With PBEsol on r²SCAN geometries, we obtain for the recoil ejection of F from the surface of Si(111), with one H on each top Si atom, then modified (H replaced by F: 5.2 per nm²) (kick along the outward normal to the F atom, which has 1 F-Si bond to the surface and is outermost, 1.15 nm² cell at 0 K) (remark: the same calculation in r2SCAN missed its lab check on differences between elements' cohesive energies) an unrelaxed removal energy of neutral F (all atoms fixed) of 6.14 eV.